Simulation summary

With r2SCAN, we obtain for the (121) surface of SrTiO3 [Imma] (ending in O over SrTiO) an outward relaxation of surface O atoms relative to the slab center of -0.27 Å.
Calculations on Ta₅Se₈ (111̄) [C2/m] (terminated by Se over Se and TaSe₂) with r2SCAN yield an outward relaxation of surface Se atoms relative to the slab center of 0.03 Å.
Calculations on La₃CuSnS₇ (112̄0) [P6₃] (terminated by La over La and 2 S) with r2SCAN yield an outward relaxation of surface La atoms relative to the slab center of -0.39 Å.
With r2SCAN+rVV10, we obtain for GeS (103) [Pmma] (terminated by S over Ge) an outward relaxation of surface S atoms relative to the slab center of -0.05 Å.